Calculations on a neutral Ga-site vacancy (4-fold site) in Ga2Al4N3As3 (P3m1) (36-atom cell) with r²SCAN yield a density of states within about 0.4 eV of the Fermi level of 0.119 states/eV per atom.
With r²SCAN, we obtain for a neutral Ru-site vacancy (11-fold site) in MgRu6As4 (P-6m2) (33-atom cell) a density of states within about 0.4 eV of the Fermi level of 0.641 states/eV per atom.
Calculations on CaNi4Sn6 (I-42m) with MACE-MPA-0 (machine-learned potential) yield a formation energy of -0.3 eV per atom.
With HSE06, we obtain for Cs6Ag3AuI2 (C2) (remark: doubtful) an electron effective mass of 0.72 electron masses.
Calculations on a neutral Ge-site vacancy in Ca2AlGeP (P21/m) (30-atom cell) with r2SCAN+D3(BJ)-ATM yield a calculated widest gap near the Fermi level of 0.364 eV and a calculated gap between filled and empty levels of 0.288 eV.
Calculations on Pt2In3 (P-3m1) with r²SCAN yield a density of states within about 0.4 eV of the Fermi level of 0.223 states/eV per atom.
Calculations on a neutral Al-site vacancy in Al2BiSbO8 (Cmmm) (24-atom cell) with PBE0-1/3 yield a net spin moment of the cell of 3 μB and a largest spin moment on one atom of 0.723 μB.
Calculations on Ge substituting for Al (site 6 of 7) in GaAl7P3As5 (Pm) (1 in 14) with PET-MAD-S 1.6 (machine-learned potential) yield a substitution energy of 1.4 eV.
With r²SCAN, we obtain for Fe2Pd2Ni5 (C2/m) a magnetic moment of 1.2 μB per atom.
With r²SCAN, we obtain for In-site Sn (site 1 of 5) in Ba2AgIn7 (C222) (1 in 21) a density of states within about 0.4 eV of the Fermi level of 0.344 states/eV per atom.
Calculations on MnAuSb (F-43m) with LAK yield a magnetic moment of 1.6 μB per atom.
Calculations on Mo-site Fe (site 1 of 3) in WMo3SSe7 (Pm) (1 in 12) with rVV10 yield a substitution energy of 2.3 eV.
With HSE06, we obtain for a neutral vanadium-on-La antisite in MgLa2VO6 (R-3) (30-atom cell, from the pure elements) (remark: doubtful: it includes the strain energy of another functional's geometry) a formation energy of 4.2 eV.
Calculations on In8Te2Se3S3 (Cm) with rVV10 (remark: doubtful: the gap is so narrow that the bands may be crossed or inverted) yield a calculated band gap of 0.1 eV.
Calculations on a (110) slab of Hf2ZrTaSi2 (Fmm2) (8.9 Å film) with HSE06 yield a calculated band gap of 0.0 eV.
With sX-LDA, we obtain for a 2D form of HfZrS2Se2 (Cm) (2 layers) (remark: doubtful) an electron affinity of 5.3 eV.